HSE06-D3(BJ)//r²SCAN+rVV10 predicts that the etch step (*Si)SiCl3 + Cl2(g) → *SiCl + SiCl4(g) (Cl2 breaking the last Si-Si back bond; once the site has reacted with 2 Cl2; Ge in place of one of the site's Si neighbours) on Si(100)-(2×1) surface with every surface dimer terminated by one Cl per atom (lateral cell area of 1.18 nm²) (remark: not checked against measurements; includes the strain of a crowded layer) has a reaction energy (from the separated reactants to the separated products) of -4.20 eV.

r²SCAN+rVV10 gives the reaction O-[C4H12NSi]* + Zr(NMe2)4 → O-Zr(NMe2)3* + [C4H12NSi]NMe2* (Zr(NMe2)4 = tetrakis(dimethylamido)zirconium) at a full inhibitor layer of bis(dimethylamino)dimethylsilane (bound by SiMe2(NMe2)2 + H* → SiC4H12N* + C2H7N; 2.3 per nm²), less one molecule per cell, on hydroxylated monoclinic ZrO2(-111), with 4.5 bridging OH per nm² (1.33 nm² cell) (remark: not checked against measurements; other bonds change too) a reaction energy (from the separated reactants to the adsorbed products) of 0.38 eV.

optB88-vdW//rev-vdW-DF2 predicts that the reaction TaCp(CO)3* → Ta(CO)3* + (Cp)* on Si-terminated TaSi2(10-12) (remark: this method puts whole depositions too far uphill; the surface itself rearranges) has a reaction energy (each species adsorbed separately) of 0.62 eV.

HSE06-D3(BJ)//r²SCAN+rVV10 predicts that the reaction OH* + EtSH → SEt* + H2O (surface group's replacement) on bixbyite-structure Y<sub>2</sub>O<sub>3</sub>(111) surface hydroxylated with 3.1 bridge-bonded OH per nm² (1.94 nm² slab cell) (remark: not checked against measurements; the product isn't quite the equation's) has a reaction energy (from the separated reactants to the separated products) of -0.54 eV, a reaction energy (from the separated reactants to the adsorbed products, before desorption) of -1.08 eV and a desorption energy of the gaseous product of 0.55 eV.

HSE06-D3(BJ)//r²SCAN+rVV10 predicts that the reaction O-H* + SiMe2(nBu)(NMe2) → O-SiMe2(nBu)* + HNMe2 (SiMe2(nBu)(NMe2) = butyl(dimethylamino)dimethylsilane) on amorphous SiO<sub>2</sub> surface with an OH density of 4.1 nm⁻² (lateral cell area: 1.45 nm²) (remark: not checked against measurements; one patch of a glass that a learned potential made; the slab has a lower form) has a reaction energy (from the separated reactants to the separated products) of -1.29 eV.

r²SCAN+rVV10//rev-vdW-DF2 predicts that the reaction CH<sub>3</sub>CH<sub>2</sub>C(O)CHCHCHCH* + O* → CH<sub>3</sub>CHC(O)CHCHCHCH* + OH* on the Ir(111) surface (remark: not checked against measurements) has a reaction energy (each species adsorbed separately) of -0.30 eV.

r²SCAN+rVV10//rev-vdW-DF2 predicts that the reaction AlH2(EtCp)* → AlH2* + (EtCp)* on Al-terminated RuAl(100) (remark: this method puts whole depositions too far uphill) has a reaction energy (each species adsorbed separately) of 0.50 eV.

optB88-vdW//r²SCAN+rVV10 gives the reaction Ru(tmm)(CO)3 → Ru(tmm)(CO)2* + CO* (Ru(tmm)(CO)3 = tricarbonyl(trimethylenemethane)ruthenium) at a full inhibitor layer of N,N-dimethylaniline (bound by PhNMe2 → C8H10N* + ½ H2; 1.9 per nm²) on clean (0001) surface of ruthenium (lateral cell area: 1.57 nm²) (remark: not checked against measurements; the inhibitors move aside, over an unknown barrier) a reaction energy (from the separated reactants to the adsorbed products) of -0.96 eV.

r²SCAN+rVV10//rev-vdW-DF2 predicts that the reaction Ti(N(CH3)2)2(NH)Cl2* → Ti(N(CH3)2)2(NH)Cl* + Cl* on N/Ti-terminated TiN(100) (remark: this method puts whole depositions too far uphill) has a reaction energy (each species adsorbed separately) of -0.24 eV.

r²SCAN on r²SCAN+rVV10 geometries predicts that the reaction Si-C + NH3 → Si-NH2 + H-C of one molecule with one Si-C bond in a-SiCN:H (21 at.% H, Si<sub>46</sub>N<sub>32</sub>C<sub>26</sub>H<sub>28</sub>) (mean of representative bonds, n = 3) (remark: the same calculation in r2SCAN+rVV10 missed its lab check on reaction energies; the glass is a bond-switching model; this glass's gap and easiest reactions may be those of defects; many such bonds gave no path) has a reaction energy (from the free gas and the empty glass, negative if favourable) of 0.69 eV.

RPBE//rev-vdW-DF2 predicts that the surface reaction cyclo[CH(SiI<sub>3</sub>)CHCHCHCH]* → (C5H5)* + SiI<sub>3</sub>* over the Ni/Si-terminated (111) plane of NiSi (remark: not checked against measurements) has a reaction energy (each species adsorbed separately) of -0.74 eV.

RPBE//rev-vdW-DF2 gives SiCl2CH3* dissociation to SiClCH3* + Cl* on the CoSi(100) surface exposing both Co and Si (remark: not checked against measurements) a reaction energy (each species adsorbed separately) of 0.17 eV.

r²SCAN+rVV10//rev-vdW-DF2 gives the H-transfer step from adsorbed CH<sub>2</sub>CHC to the Rh(211) surface, CH<sub>2</sub>CHC* → CHCHC* + H* (remark: not checked against measurements; the slab's lower magnetic state isn't used) a reaction energy (each species adsorbed separately) of -0.34 eV.

rev-vdW-DF2 gives the reaction CH<sub>3</sub>NHCH(a) → CH<sub>3</sub>NHC(a) + H(a) on δ-Ni<sub>2</sub>Si(100), Ni termination, b < a < c axis convention (remark: not checked against measurements) a reaction energy (each species adsorbed separately) of 0.37 eV.

r²SCAN+rVV10//rev-vdW-DF2 predicts that the TaBr* + H* → Ta* + HBr* step on the Al-terminated (110) facet of Al<sub>3</sub>Ta (remark: this method puts whole depositions too far uphill) has a reaction energy (each species adsorbed separately) of 2.40 eV.

optB88-vdW//r²SCAN+rVV10 gives the reaction O-H* + MoOCl4 → O-MoOCl3* + HCl at a full inhibitor layer of ethanol (bound by EtOH + OH* → C2H5O* + H2O; 5.4 per nm²) on amorphous Al<sub>2</sub>O<sub>3</sub> surface with an OH density of 7.2 nm⁻² (lateral cell area: 1.11 nm²) (remark: not checked against measurements; one patch of a glass that a learned potential made; the slab has a lower form) a reaction energy (from the separated reactants to the adsorbed products) of -0.82 eV.

ωB97M-V//r²SCAN+rVV10 predicts that the reaction BuSH → SBu* + H* (by S-H scission; BuSH = butanethiol) on Ge(100)-(2×1) with H-Ge-Ge-H surface dimers (one H per dimer atom) (lateral cell area: 1.28 nm²) (remark: not checked against measurements) has a reaction energy (from the separated reactants to the adsorbed products) of -0.53 eV.

RPBE//r²SCAN+rVV10 predicts that the reaction SiCl2(g) → SiCl2* (addition to dangling bonds; the Si atom bridges the two sites) at an atom of a step's edge and a top atom bonded to it (bare Si and bare C) on stepped 4H-SiC(000-1) surface with bilayer steps, H-terminated except at the reaction site (2.62 nm² slab cell) (remark: not checked against measurements) has a reaction energy (from the separated reactants to the product) of -1.56 eV.

optB88-vdW//rev-vdW-DF2 predicts that SiH<sub>3</sub>N(C(CH<sub>3</sub>)(NCH<sub>3</sub>))(CH<sub>3</sub>)* → Me-amd* + SiH<sub>3</sub>* on the Ru/Si-terminated (110) surface of CsCl-type RuSi (Me-amd: N,N'-dimethylacetamidinate) (remark: not checked against measurements) has a reaction energy (each species adsorbed separately) of -0.12 eV.

r²SCAN+rVV10//rev-vdW-DF2 predicts that Ni(CH<sub>2</sub>CHCH<sub>2</sub>)* → Ni(CH<sub>2</sub>CHCH)* + H* on Al/Ni-terminated NiAl(110) with 6.4 preadsorbed Al(CH<sub>3</sub>) per nm² (simulation cell of 0.94 nm² in the surface plane) (remark: this method puts whole depositions too far uphill; the layer rearranges into a higher form than its reference, and a lower one may exist; an adsorbed state may be short-lived) has a reaction energy (each species adsorbed separately) of 1.10 eV.

r²SCAN+rVV10 gives the reaction H* + H* → H2(g) (recombinative desorption) at two bonded surface atoms (Ga-H and N-H) on otherwise unpassivated Al<sub>0.5</sub>Ga<sub>0.5</sub>N(10-10) surface (1.27 nm² slab cell) (remark: not checked against measurements; one random arrangement of the alloy) a reaction energy (to the separated products) of 1.91 eV, a reaction energy (to the adsorbed products, before desorption) of 1.74 eV and a desorption energy of the gaseous product of 0.18 eV.

rev-vdW-DF2 gives the decomposition of adsorbed C<sub>2</sub>H<sub>5</sub> to adsorbed CH<sub>3</sub> and CH<sub>2</sub> over the Mo/N-terminated (001) surface of β-Mo<sub>2</sub>N (remark: not checked against measurements) a reaction energy (each species adsorbed separately) of -0.12 eV.

RPBE//r²SCAN+rVV10 predicts that the reaction In (adatom) + Sb (top layer) → In (top layer) + Sb (adatom) (an adatom's exchange into the top layer) on clean antimony-terminated silicon (001) surface, 2×1 (2.36 nm² slab cell) (remark: not checked against measurements; its electronic state is in doubt) has a reaction energy of 1.19 eV and a reaction energy (to the product, at the best site found) of 0.75 eV.

HSE06-D3(BJ)//r²SCAN+rVV10 gives the ligand transfer F* + BCl3 → Cl* + BFCl2, which hands Cl to the added Al atom (originally bonded to 5 F; already with 2 Cl in place of as many F) on α-AlF3(01-12) with one added AlF3 unit (1.92 nm² cell) (remark: not checked against measurements; other bonds change too; the product has a lower form) a reaction energy (from the separated reactants to the separated products) of 0.26 eV and a desorption energy of the gaseous product of 0.24 eV.

r²SCAN+rVV10//rev-vdW-DF2 gives the surface reaction AlH(CH<sub>3</sub>)<sub>2</sub>Cl* → AlH(CH<sub>3</sub>)<sub>2</sub>* + Cl* on the Al-terminated γ-TiAl(110) surface (remark: this method puts whole depositions too far uphill; a bond is so stretched that an adsorbate may be little more than its pieces; the slab's lower magnetic state isn't used) a reaction energy (each species adsorbed separately) of 0.24 eV.

r²SCAN+rVV10//rev-vdW-DF2 predicts that the reaction SiH3OC(CH3)(CHC(CH3)(O))* → acac* + SiH3* on Si-terminated MnP-type RhSi(011) (axes b < a < c) (acac: acetylacetonate) (remark: not checked against measurements; a lower, chelated state may have been missed) has a reaction energy (each species adsorbed separately) of -0.85 eV.

ωB97M-V//r²SCAN+rVV10 gives the reaction [C2H3O2]* + HfCp(OMe)3 → OMe* + [C2H3O2]Hf(C5H5)(OMe)2 (HfCp(OMe)3 = (cyclopentadienyl)trimethoxohafnium) at a full inhibitor layer of acetic acid (bound by AcOH + NH2* → C2H3O2* + NH3; 4.3 per nm²) on a-Si<sub>3</sub>N<sub>4</sub> slab terminated by NH<sub>2</sub> (4.3 nm⁻²) and NH (4.3 nm⁻²) (lateral cell area: 1.16 nm²) (remark: not checked against measurements; its edge-sharing tetrahedra may be unusually reactive; one patch of a glass that a learned potential made; the by-product is still bonded; the slab has a lower form) a reaction energy (from the separated reactants to an intermediate that still holds the by-product) of 0.12 eV.

rev-vdW-DF2 predicts that the H-transfer step from adsorbed (CH<sub>3</sub>)<sub>3</sub>CNH<sub>2</sub> to the Mo(110) surface, (CH<sub>3</sub>)<sub>3</sub>CNH<sub>2</sub>* → CH<sub>3</sub>C(CH<sub>2</sub>)(CH<sub>3</sub>)NH<sub>2</sub>* + H* (remark: not checked against measurements) has a reaction energy (each species adsorbed separately) of -0.56 eV.

PBE0-D3(BJ) on r²SCAN+rVV10 geometries gives the reaction Hf-N + NH3 → Hf-NH2 + H-N of one molecule with one Hf-N bond in amorphous-phase Hf<sub>2</sub>Si<sub>2</sub>O<sub>5</sub>N<sub>2</sub> (at one 2.01 Å bond picked for a low transition state and for a low product, with the attacked Hf bonded to 4 O and 2 N, and the leaving N to 2 Si and 1 Hf at angles of 121° and 138° to the bond) (remark: the same calculation in r2SCAN+rVV10 missed its lab check on reaction energies; a learned potential made the glass; other bonds change too; the search is unsure in glasses with a metal; the attacked bond doesn't fully break) a reaction energy (from the free gas and the empty glass, negative if favourable) of -1.55 eV.

r²SCAN+rVV10//rev-vdW-DF2 predicts that CH<sub>3</sub>CH<sub>2</sub>CHC* → CH<sub>3</sub>CHCHC* + H* on C49 TiSi<sub>2</sub>(021) (Si-terminated, a < c < b setting) (remark: not checked against measurements) has a reaction energy (each species adsorbed separately) of -0.23 eV.

RPBE//r²SCAN+rVV10 gives the etch step *TiCl + HCl(g) → *TiCl-Cl + H (on 1 O) (HCl splitting its H-Cl bond) on chlorinated rutile TiO2(110), with 2.6 terminal Cl and 2.6 bridging Cl per nm² (1.15 nm² cell) (remark: not checked against measurements; includes the strain of a crowded layer; other bonds change too; sensitive to the slab's thickness; the product isn't quite the equation's) a reaction energy (from the separated reactants to the product) of -0.09 eV.

PBE0-D3(BJ) on r²SCAN+rVV10 geometries predicts that the reaction Si-O + H2O → Si-OH + H-O of one molecule with one Si-O bond in borophosphosilicate glass with three B and two P to 14 Si (modelled as Si28B6P4O75) (at one 1.64 Å bond picked as typical, with the attacked Si bonded to 4 O, and the leaving O to 2 Si at an angle of 128° to the bond) (remark: the same calculation in r2SCAN+rVV10 missed its lab check on reaction energies; the glass is a bond-switching model) has a reaction energy (from the free gas and the empty glass, negative if favourable) of 0.13 eV.